Simulation summary

A substitutional boron impurity at the silicon site paired with interstitial carbon in 4H-SiC (P6₃mc, No. 186) (4H polytype, charge +1, Cs symmetry, local vibrational mode: the highest of 5, shared by the defect's B and C) was studied in r2SCAN meta-GGA, where its proportion of the vibrational mode's kinetic energy localised on the carbon of the defect equals 0.50, its proportion of the vibrational mode's kinetic energy localised on the boron of the defect equals 0.47 and its polar angle θ of the displacement relative to c (defect C) equals 57 deg.
Within r2SCAN meta-GGA, a substitutional carbon impurity at the silicon site paired with the silicon vacancy in low quartz (SiO₂) (charge 0, C1 symmetry, local vibrational mode: the highest of 5, in a phonon gap) (remark: may depend on the cell's size and k-points) is found to have a proportion of the vibrational mode's kinetic energy localised on the carbon of the defect of 0.32, a fraction of the mode's kinetic energy on a nearby O atom of 0.26, a normalized kinetic energy distribution (KED) weight in the mode for a neighboring O atom 1.38 Å away from the defect's C of 0.09, a fraction of the mode's kinetic energy on a nearby Si atom of 0.03 and a polar angle θ of the displacement relative to c (defect C) of 67 deg.
Within r2SCAN meta-GGA, substitutional tellurium paired with oxygen at an interstitial site in Si-I (charge 0, Cs symmetry, local vibrational mode: the highest of 2, an asymmetric Si-O-Si stretch) is found to have a proportion of the vibrational mode's kinetic energy localised on the oxygen of the defect of 0.80, a mode KE fraction on one Si (1.60 Å from defect O) of 0.13, a mode KE fraction on one Si (1.63 Å from defect O) of 0.08 and an angular deviation from ⟨111⟩ of the motion of the oxygen atom in the defect of 4 deg.
Within r2SCAN meta-GGA, a substitutional silicon impurity at the hafnium site paired with a substitutional tin impurity at the hafnium site in m-HfO₂ (charge -2, C1 symmetry, local vibrational mode: the 2nd highest of 3) (remark: the structure may be metastable in r2SCAN) is found to have a normalized kinetic energy distribution (KED) weight in the mode for a neighboring O atom 1.65 Å away from the defect's Si of 0.38, a proportion of the vibrational mode's kinetic energy localised on the silicon of the defect of 0.26 and a normalized kinetic energy distribution (KED) weight in the mode for a neighboring O atom 1.67 Å away from the defect's Si of 0.23.